DFT results

At the PBEsol level, Zn3SSeTe (Imm2) shows an orientationally averaged effective hole mass (harmonic average) of 0.232 m_0, a modulus of rigidity (Hill average) of 28.13 GPa, an E_Hill of 73.45 GPa, a ν_VRH of 0.305 and a vL (polycrystal) of 4.380 km/s.
According to r2SCAN, YCo2P2 (#139) (-2.4% biaxial strain in (100), no Poisson relaxation) has a mean nearest-neighbour (NN) spacing of 2.333 Å, a minimum distance from Co to its nearest neighbors of 2.186 Å and a largest Co–ligand distance in the first coordination shell of 2.215 Å.
At the r2SCAN level, ordered Si0.5Sn0.5 (#8) (at p = 1.5 GPa) shows a lowest zone-centre optic mode frequency (negative when imaginary) of 48.14 1/cm.
At the r2SCAN level, BaHf2As2 (#139) shows a density of states within about 0.2 eV of the Fermi energy of 0.662 states/eV per atom, a directionally averaged bare plasma frequency of 3.957 eV, an ab-plane unscreened plasma frequency of 4.039 eV, an intraband plasma energy for polarisation parallel to the c axis of 3.788 eV, a direction-averaged ρλ of 15.57 10⁻¹⁶ Ω m² and a basal-plane resistivity scaling figure of merit (ρ0λ) of 14.61 10⁻¹⁶ Ω m².